First-principles data

Rb2TeO4 (I4/mmm), neutral O vacancy (next to 1 Te), 35-atom cell, from the pure elements by MS-B86bl (remark: doubtful: it includes the strain energy of another functional's geometry) → formation energy 1.15 eV
Pb3SnS4(010) (P21/m), 8.3 Å film by HSEsol (remark: doubtful: it includes the strain energy of another functional's geometry) → surface energy per unit area 0.22 J m-2
MgTi2C(11-20) (R-3m), 6.1 Å film by PBEsol → DOS within ~0.2 eV of E_F 1.017 states/eV per atom
Au2Al (Fm-3m) by PBEsol → volume 18.1 Å³ per atom
Pt2Cu (P3m1), substitutional palladium on the platinum site (PdPt) (site 1 of 4), 1 in 24 by r2SCAN → substitution energy 0.03 eV
V8Sn(101) (I4/mmm), 5.8 Å film by r2SCAN → DOS within ~0.2 eV of E_F 1.295 states/eV per atom
rubidium manganese tribromide (P63/mmc) by HSE06 (remark: not the ground state) → theoretical VBM–CBM gap 3.77 eV
CsPbTlBr6(11-20) (P312), 3.8 Å film by r2SCAN+rVV10 → conduction band minimum below the vacuum level 4.45 eV